Calculated properties

compound & case & method & remark & result \\
\hline
vapor-phase ligand metathesis of SiHCl3 with AlI3 giving SiHCl2I and AlClI2 & - & r2SCAN-D4//ωB97X-D3(BJ) & not checked against measurements & enthalpy of reaction at 298 K 8.7 kJ mol⁻¹ \\
the gas-phase reaction Hf(vinyl)(OMe)3 → HfH(OMe)3 + C2H2 & - & ωB97M-V//PBE0-D3(BJ) & not checked against measurements & reaction enthalpy at 298 K 175.3 kJ mol⁻¹; Gibbs energy change on reaction at 298 K and 1 bar 136 kJ mol⁻¹; Gibbs energy change on reaction at 500 K and 1 bar 106 kJ mol⁻¹; Gibbs energy change on reaction at 700 K and 1 bar 76 kJ mol⁻¹ \\
the gas-phase ligand exchange MoO2Br2 + AlH(CH3)2 → MoH(O)2Br + Al(CH3)2Br & - & PW6B95-D3(BJ)//ωB97X-D3(BJ) & not checked against measurements & enthalpy of reaction at 298 K -34.3 kJ mol⁻¹ \\
the gas-phase reaction vtms → SiH(CH3)3 + C2H2 & vtms: vinyltrimethylsilane, SiC5H12 & PBE0-D3(BJ) & not checked against measurements & reaction enthalpy at 298 K 200.8 kJ mol⁻¹; entropy change on reaction at a temperature of 298 K and a pressure of 1 bar 137 J/(mol K) \\
gas-phase reaction AlBrI2 → AlBrI + I & - & ωB97M-V//PBE0-D3(BJ) & not checked against measurements & reaction enthalpy at 298 K 318.1 kJ mol⁻¹ \\
gas-phase reaction Ti(NMe2)3(OtBu) → Ti(NMe2)3(OH) + Me2C=CH2 & - & r2SCAN-D4//PBE0-D3(BJ) & not checked against measurements & reaction enthalpy at 298 K 77.0 kJ mol⁻¹ \\
vapor-phase ligand metathesis of WF6 with Si2H6 giving WHF5 and SiH3SiH2F & - & PBE0-D3(BJ)//ωB97X-D3(BJ) & not checked against measurements & enthalpy of reaction at 298 K 59.0 kJ mol⁻¹ \\
gas-phase reaction Zn(OMe)2 + HF → ZnF(OMe) + MeOH & - & ωB97M(2)//PBE0-D3(BJ) & not checked against measurements & reaction enthalpy at 298 K -34.5 kJ mol⁻¹ \\